Computed values

Tc replacing Ti (Tc$_{\mathrm{Ti}}$) in rutile titanium(IV) oxide (P4$_{2}$/mnm) (charge -1, spin 1, about D2h symmetry, nucleus: Tc with 6 O at 2.00 to 2.05 Å, part of the defect and with the most spin) was studied in PBEsol on HSE06 geometries (remark: not checked against measurements), where its quadrupole coupling constant C$_{Q}$ of ⁹⁹Tc equals -16.9 MHz.